[harmonic transition-state theory on r2SCAN+rVV10//rev-vdW-DF2] CH3Cl* → CH3* + Cl* step on ruthenium/silicon-terminated CsCl-type RuSi(110) (remark: the same calculation in rev-vdW-DF2 missed its lab check on barriers): log10 of the forward rate constant in s⁻¹ at 200 °C = 1.3, log10 of the forward rate constant in s⁻¹ at 300 °C = 3.4, log10 of the forward rate constant in s⁻¹ at 400 °C = 4.9, log10(k_rev/s⁻¹) at 300 °C, per site at unit coverages = -1.6, log10 of the reactive sticking probability at 300 °C = -7.0